In3Zr2Hf3 in Immm, no. 71, on the lattice of Hf3Ti2In3 / r2SCAN meta-GGA / θ_D^el: 277.5 K
NiSrSO6 in P312, no. 149 / r2SCAN meta-GGA / θ_D^el: 572.4 K
Al2B2PAs3 in Cm / PET-OMat-S (machine-learned potential) / θ_D^el: 481.1 K
BePbPSb in Cc / r2SCAN meta-GGA / θ_D^el: 269.4 K
Sn4Sc2Y in Immm, no. 71 / DFT (PBEsol) / θ_D^el: 180.7 K
Nb2Pb in I4/mmm / r2SCAN meta-GGA / θ_D^el: 323.3 K
FeBaTeO6 in P312, no. 149 / r2SCAN meta-GGA / θ_D^el: 401.2 K
AlInB2N4 in I-42m, no. 121 / DFT (PBEsol) / θ_D^el: 841.4 K
AuNaI6 in P-1, no. 2 / HSE06 hybrid DFT / θ_D^el: 71.61 K
MnCd2PN4 in Amm2, no. 38, on the lattice of Zn2MnPN4 / DFT (PBEsol) / θ_D^el: 285.3 K
W5Ta in C2/m, no. 12 / HSE06 hybrid DFT / θ_D^el: 367.6 K
AuBGeS4 in I-4, no. 82, on the lattice of AgBGeS4 / DFT (PBEsol) / θ_D^el: 245.6 K